DFT results

compound, space group, method, result
Y2In3UTe6, No. 12, r2SCAN+rVV10, electron DOS effective mass 2.0 mₑ; electron effective density of states (Nc) at room temperature 7e+19 cm⁻³; separation between the lowest conduction band and the next one of the same spin 0.03 eV; effective mass of a hole (m*_h) 0.21 mₑ; density of states effective mass of holes 0.20 mₑ; effective density of states for holes at room temperature 2.3e+18 cm⁻³
KNaMn2F6, No. 8, r2SCAN+U, electron DOS effective mass 0.54 mₑ; electron effective density of states (Nc) at room temperature 1e+19 cm⁻³; separation between the lowest conduction band and the next one of the same spin 1.76 eV; effective mass of a hole (m*_h) 15 mₑ; density of states effective mass of holes 21 mₑ; effective density of states for holes at room temperature 2.3e+21 cm⁻³
ordered In0.25Al0.75N, No. 8, r2SCAN, electron DOS effective mass 0.26 mₑ; electron effective density of states (Nc) at room temperature 3.3e+18 cm⁻³; energy difference between the first and second conduction bands 2.06 eV; effective mass of a hole (m*_h) 1.5 mₑ; density of states effective mass of holes 3.6 mₑ; effective density of states for holes at room temperature 1.7e+20 cm⁻³
CaMnTe2, P-3m1, r2SCAN+rVV10, electron DOS effective mass 0.84 mₑ; electron effective density of states (Nc) at room temperature 1.9e+19 cm⁻³; separation between the lowest conduction band and the next one of the same spin 0.00 eV; effective mass of a hole (m*_h) 0.64 mₑ; density of states effective mass of holes 1.3 mₑ; effective density of states for holes at room temperature 3.5e+19 cm⁻³
Li3YBi2Se6, No. 12, r2SCAN, electron DOS effective mass 0.92 mₑ; electron effective density of states (Nc) at room temperature 2.2e+19 cm⁻³; energy difference between the first and second conduction bands 0.50 eV; effective mass of a hole (m*_h) 0.41 mₑ; density of states effective mass of holes 0.58 mₑ; effective density of states for holes at room temperature 1.1e+19 cm⁻³
C18H18Cl2O, No. 2, r2SCAN+rVV10, electron DOS effective mass 3.8 mₑ; electron effective density of states (Nc) at room temperature 1.9e+20 cm⁻³; energy difference between the first and second conduction bands 0.03 eV; effective mass of a hole (m*_h) 29 mₑ; density of states effective mass of holes 13 mₑ; effective density of states for holes at room temperature 1.2e+21 cm⁻³
Ga2CrCl8, No. 12, r2SCAN+U+rVV10, electron DOS effective mass 16 mₑ; electron effective density of states (Nc) at room temperature 1.5e+21 cm⁻³; separation between the lowest conduction band and the next one of the same spin 0.89 eV; effective mass of a hole (m*_h) 12 mₑ; density of states effective mass of holes 7.8 mₑ; effective density of states for holes at room temperature 5.5e+20 cm⁻³
CsNa2Y2(BO3)(PO4)2, No. 63, r2SCAN, electron DOS effective mass 0.50 mₑ; electron effective density of states (Nc) at room temperature 8.8e+18 cm⁻³; energy difference between the first and second conduction bands 0.99 eV; effective mass of a hole (m*_h) 2.8 mₑ; density of states effective mass of holes 7.0 mₑ; effective density of states for holes at room temperature 4.7e+20 cm⁻³
C7H10O4S2, No. 9, r2SCAN+rVV10, electron DOS effective mass 5.3 mₑ; electron effective density of states (Nc) at room temperature 3e+20 cm⁻³; energy difference between the first and second conduction bands 0.00 eV; effective mass of a hole (m*_h) 18 mₑ; density of states effective mass of holes 14 mₑ; effective density of states for holes at room temperature 1.3e+21 cm⁻³
Rb2LiAsO4, No. 36, r2SCAN, electron DOS effective mass 0.47 mₑ; electron effective density of states (Nc) at room temperature 8e+18 cm⁻³; energy difference between the first and second conduction bands 1.74 eV; effective mass of a hole (m*_h) 5.2 mₑ; density of states effective mass of holes 6.4 mₑ; effective density of states for holes at room temperature 4e+20 cm⁻³
Ag2ZrF8, No. 164, r2SCAN, electron DOS effective mass 6.5 mₑ; electron effective density of states (Nc) at room temperature 4.1e+20 cm⁻³; separation between the lowest conduction band and the next one of the same spin 0.00 eV; effective mass of a hole (m*_h) 0.62 mₑ; density of states effective mass of holes 7.9 mₑ; effective density of states for holes at room temperature 5.6e+20 cm⁻³
CaZnHf2N4, No. 63, r2SCAN, electron DOS effective mass 0.83 mₑ; electron effective density of states (Nc) at room temperature 1.9e+19 cm⁻³; energy difference between the first and second conduction bands 0.07 eV; effective mass of a hole (m*_h) 0.91 mₑ; density of states effective mass of holes 1.1 mₑ; effective density of states for holes at room temperature 2.9e+19 cm⁻³
Rb3LuSi2O7, No. 194, r2SCAN, electron DOS effective mass 0.54 mₑ; electron effective density of states (Nc) at room temperature 1e+19 cm⁻³; energy difference between the first and second conduction bands 0.55 eV; effective mass of a hole (m*_h) 3.1 mₑ; density of states effective mass of holes 4.6 mₑ; effective density of states for holes at room temperature 2.5e+20 cm⁻³
CuNbS3, No. 62, r2SCAN, electron DOS effective mass 3.1 mₑ; electron effective density of states (Nc) at room temperature 1.4e+20 cm⁻³; energy difference between the first and second conduction bands 0.00 eV; effective mass of a hole (m*_h) 1.1 mₑ; density of states effective mass of holes 2.6 mₑ; effective density of states for holes at room temperature 1e+20 cm⁻³
TlBiCuCl6, No. 5, r2SCAN+rVV10, electron DOS effective mass 15 mₑ; electron effective density of states (Nc) at room temperature 1.4e+21 cm⁻³; separation between the lowest conduction band and the next one of the same spin 2.73 eV; effective mass of a hole (m*_h) 5.6 mₑ; density of states effective mass of holes 10 mₑ; effective density of states for holes at room temperature 8.4e+20 cm⁻³
RbNa2Au3P2, No. 166, r2SCAN, electron DOS effective mass 0.84 mₑ; electron effective density of states (Nc) at room temperature 1.9e+19 cm⁻³; energy difference between the first and second conduction bands 1.34 eV; effective mass of a hole (m*_h) 0.34 mₑ; density of states effective mass of holes 0.74 mₑ; effective density of states for holes at room temperature 1.6e+19 cm⁻³